Calculated properties

| Formula | Space group | Case | Theory | Remark | Result |
|---|---|---|---|---|---|
| In1 Pd1 | No. 221 | -0.5% strain applied along the [001] axis | PET-MAD-S 1.6 (machine-learned potential) | - | strain energy 0.045 meV/atom; applied uniaxial stress (σ > 0 for tension) -0.156 GPa |
| KSrCO3F | P-6m2 | +3% biaxial strain in the (11-20) plane | DFT (PBE) | - | strain energy 6.543 meV/atom; ⟨σ_∥⟩ (tension positive) 2.212 GPa |
| In6PNAs2Sb2 | Cm | +2.4% shear strain between [100] and [010] | DFT (PBEsol) | - | strain energy 1.555 meV/atom; shear stress component 0.772 GPa |
| C6 Hf5 Nb1 | No. 12 | +2% biaxial strain in (001), no Poisson relaxation | MACE-MPA-0 (machine-learned potential) | - | strain energy 21.03 meV/atom; ⟨σ_∥⟩ (tension positive) 12.96 GPa |
| Ruddlesden-Popper Sr2SnO4 | I4/mmm | +2.4% biaxial strain in the (100) plane, other dimensions held | SevenNet-0 (machine-learned potential) | - | strain energy 15.09 meV/atom; ⟨σ_∥⟩ (tension positive) 6.186 GPa |
| Cr1 Ge2 Si2 W1 | No. 38 | +2% biaxial strain parallel to (100) | MACE-MPA-0 (machine-learned potential) | - | strain energy 13.59 meV/atom; ⟨σ_∥⟩ (tension positive) 7.298 GPa |
| Fe1 Ru1 S4 | No. 10 | +1% biaxial strain parallel to (010) | SevenNet-l3i5 (machine-learned potential) | - | strain energy 2.141 meV/atom; ⟨σ_∥⟩ (tension positive) 2.301 GPa |
| O6 Si2 Sn1 | No. 5 | -1.2% biaxial strain parallel to (010) | rigid-ion Morse (force field) | doubtful: it relaxed to a cell whose proportions differ from the given one's by over 8% | strain energy 0.956 meV/atom; ⟨σ_∥⟩ (tension positive) -0.871 GPa |